formula & space group & case & method & remark & result \\
\hline
ordered CsMg$_{0.5}$Zn$_{0.5}$AgS$_{2}$ & C222, no. 21 & - & GGA-PBEsol & - & median energy of the optical transitions 5.588 eV; energy of mixing from CsMgAgS2 and CsZnAgS2 in the Cmme structure -2.202 meV/atom \\
As1 Ti2 & Pnma, no. 62 & Sn$_\text{As}$, 1 in every 8 substituted & HSE & - & substitution energy 2.52 eV \\
Cu1 Nb2 Ti1 & P4mm, no. 99 & Mo$_\text{Ti}$, 1 in every 8 substituted & DFT-LDA & - & density of states within about 0.4 eV of the Fermi level 1.020 states/eV per atom \\
YAsTe & Pnma & (001) surface, 8.0 Å film & r²SCAN & doubtful & work function 5.00 eV \\
Br3 Cl1 Pd1 Tl2 & Amm2, no. 38 & - & DD-PBE0 & - & calculated gap between filled and empty levels 2.534 eV \\
Au4 Rh1 & I4/m, no. 87 & - & GGA-PBEsol & without LO-TO splitting & highest zone-center phonon 162 cm⁻¹ \\
Bi3 S3 Se1 & P2$_{1}$/m, no. 11 & (010)-oriented surface, 5.7 Å thick film & GGA-PBEsol & - & density of states within about 0.2 eV of the Fermi level 0.341 states/eV per atom \\
Pt1 Se2 Te2 Zr1 & P$\bar{3}$m1, no. 164 & neutral V$_\text{Pt}$, 24-atom supercell & r²SCAN+rVV10 & - & density of states within about 0.4 eV of the Fermi level 0.344 states/eV per atom \\
Fe1 Hf1 Mn1 Si2 & I$\bar{4}$m2, no. 119 & - & HSE & - & density of states within about 0.2 eV of the Fermi level 0.251 states/eV per atom; spin polarisation near the Fermi level 22.08 %; largest spin moment on one atom 3.157 μB \\
Ag1 O4 V1 Zn1 & - & slab model of the (100) surface, ~8 Å thick, outermost O replaced by S & GGA-PBEsol & - & mean distance to the nearest neighbour 1.900 Å; height between the outermost atoms 8.116 Å; distance from a replaced site to the nearest atom of the rest of the film 2.122 Å \\
La1 Ru4 Y1 & F$\bar{4}$3m, no. 216 & neutral V$_\text{Ru}$, 24-atom supercell & r²SCAN+SOC & - & density of states within about 0.4 eV of the Fermi level 1.142 states/eV per atom \\
ordered Hg$_{0.5}$Zn$_{0.5}$O & I$\bar{4}$2d, no. 122 & (110)-oriented surface, 7.0 Å thick film & PBEsol+D3(BJ) & - & ionization energy 5.83 eV \\
ordered Ba$_{0.5}$Ca$_{1.5}$Ge & Pmc2$_{1}$, no. 26 & (110)-oriented surface, 13.0 Å thick film & HSE12+SOC & doubtful: it includes the strain energy of another functional's geometry & surface energy 0.64 J/m² \\
Ga2 Sc1 Zn2 & I4/mmm, no. 139 & (100)-oriented surface, 5.9 Å thick film & r²SCAN & - & surface energy 1.39 J/m² \\
Mo2 Ta1 W1 & Immm, no. 71 & (100)-oriented surface, 11.1 Å thick film & EAM (force field) & - & surface energy 2.63 J/m² \\
S4 Sn1 Zn2 & P$\bar{4}$2m, no. 111 & - & revTPSS & - & onset of strong absorption (10 per μm) 2.667 eV; reflectance at 589 nm 23.68 %; refractive index at 589 nm 2.885; extinction coefficient at 589 nm 0.167; refractive index at 193 nm 2.388; extinction coefficient at 193 nm 1.903 \\